Formula; Space group; System; Theory; Result; measured
InB2NAs2; P3m1; -; r²SCAN; "density 5.842 g/cm³; mean distance to the nearest neighbour 1.977 Å; lattice constant a 2.963 Å; lattice constant c 22.45 Å; mean distance from the B site to its first shell of neighbours 1.864 Å"; -
GaAl2BSb4; Imm2; -; r²SCAN; "density 4.877 g/cm³; mean distance to the nearest neighbour 2.494 Å; lattice constant a 4.428 Å; lattice constant b 13.65 Å; lattice constant c 7.003 Å; mean distance from the Sb site to its first shell of neighbours 2.545 Å"; -
Ba3SiO; Pm-3m; -; r²SCAN; "density 4.911 g/cm³; mean distance to the nearest neighbour 2.903 Å; lattice constant a 5.363 Å; mean distance from the Ba site to its 2 nearest neighbours 2.681 Å"; -
YS; P6_3/mmc; started as NiAs type; r²SCAN; "density 4.641 g/cm³; mean distance to the nearest neighbour 2.794 Å; lattice constant a 3.802 Å; lattice constant c 6.915 Å; shortest distance from Y to another atom 2.794 Å"; YS (Fm-3m): density = 4.83 g/cm³
Cs2FeH4; I4/mmm; -; GGA-PBEsol; "density 3.343 g/cm³; mean distance to the nearest neighbour 2.034 Å; lattice constant a 6.334 Å; lattice constant c 8.064 Å; mean distance from the Fe site to its 4 nearest neighbours 1.617 Å"; -
Cu2PbSe2Te; Imm2; -; r²SCAN; "density 6.605 g/cm³; mean distance to the nearest neighbour 2.482 Å; lattice constant a 4.148 Å; lattice constant b 12.72 Å; lattice constant c 5.907 Å; mean distance from the Pb site to its 4 nearest neighbours 2.868 Å"; -
Pb3Hg5Te8; P3m1; -; r²SCAN; "density 6.926 g/cm³; mean distance to the nearest neighbour 2.907 Å; lattice constant a 4.651 Å; lattice constant c 33.85 Å; mean distance from the Te site to its first shell of neighbours 2.941 Å"; -
HfV2C2; Imm2; -; r²SCAN; "density 8.565 g/cm³; mean distance to the nearest neighbour 2.042 Å"; -